Simulation summary

r2SCAN gives an O atom (bonded to 1 In, 1 Ga and 1 Zn; 3.50 Å from the defect) at interstitial H (charge +1; as a hydroxyl; nearest metals Ga at 2.3 Å, In at 2.8 Å, In at 2.9 Å, In at 3.2 Å and In at 3.3 Å) in InGaZnO₄ in a low-density amorphous state at 5.53 g/cm³ (remark: not checked against measurements; a learned potential made the glass; without the cell's charged background, about 0.2 eV higher per unit of positive charge; with the core hole its sign may differ) an initial-state O 1s core-level shift (CLS) from the mean O binding energy in the defect-free film of -0.32 eV and a ΔE_B(O 1s, initial state) with respect to the same site in the defect-free cell of 0.11 eV.